Calculated properties

1. Ga-doped zinc-blende Zn<sub>0.67</sub>Mg<sub>0.33</sub>O (4.17% of cation sites) with 2.08% compensating cation vacancies, fully relaxed, single Zn<sub>29</sub>Mg<sub>16</sub>Ga<sub>2</sub>O<sub>48</sub> SQS: r2SCAN+rVV10 mean Bader charge of Mg 1.73 e, mean Bader charge of Zn 1.27 e, mean Bader charge of Ga 1.89 e, mean Bader charge of O -1.42 e